Calculated properties

| crystal | system | method | remark | increase in s-electron count within the atomic sphere relative to the same atom without the defect |
|---|---|---|---|---|
| amorphous multicomponent oxide with In, Ga and Zn cations in a mole ratio of 1:1:4 | Zn atom (with a share of the trapped electrons; neighbours O at 1.98, 1.98 and 2.16 Å; nearest metal Zn at 2.51 Å; 1.51 Å from the defect) at an O vacancy (charge 0; the missing O was bonded to 1 In and 3 Zn; nearest metals Zn at 1.5 Å, Zn at 1.6 Å, Zn at 1.6 Å, In at 2.4 Å and Zn at 3.6 Å) | DFT (r2SCAN) | a learned potential made the glass | 0.05 |
| amorphous Ga-Zn oxide (Ga:Zn = 1:2) | Zn atom (with a share of the trapped electrons; neighbours O at 1.98, 2.04 and 2.23 Å; nearest metal Zn at 2.34 Å; 4.12 Å from the defect) at interstitial H (charge -1; as a hydroxyl; nearest metals Zn at 2.2 Å, Zn at 2.4 Å, Zn at 2.4 Å, Zn at 2.4 Å and Zn at 2.7 Å) | DFT (r2SCAN) | a learned potential made the glass; metals trap two of the electrons, and in HSE06 such forms are almost never as stable as charge +1; includes a lasting rearrangement of the glass | 0.10 |